Simulation summary

When the reaction [C2H3O2]* + AlMe2(OiPr) → Me* + [C2H3O2]AlMe(OiPr) (AlMe2(OiPr) = isopropoxodimethylaluminium) at a full inhibitor layer of acetic acid (bound by AcOH + OH* → C2H3O2* + H2O; 3.4 per nm²) on OH-terminated amorphous SiO2 (4.1 OH nm⁻²) (1.45 nm² surface unit cell) is calculated with r²SCAN+rVV10 (remark: an unconfirmed saddle; one patch of a glass that a learned potential made; the slab has a lower form), the Bader charge of the reacting Si atom at the transition state is 3.28 e, the Bader charge of the reacting O atom at the transition state is -1.42 e, the Bader charge of the reacting Al atom at the transition state is 2.48 e and the Bader charge of the reacting C atom at the transition state is -0.73 e.